Simulation summary

At the PET-OMAD-S (machine-learned potential) level, CaPtAuAl$_2$ (P4/nmm, tetragonal) shows a C$_{44}$ of 25.22 GPa, a Hill-averaged Poisson ratio of 0.401, a longitudinal acoustic velocity (polycrystalline average) of 3.826 km/s, a polycrystalline transverse sound velocity of 1.558 km/s and a Debye temperature from elastic wave velocities of 196.3 K.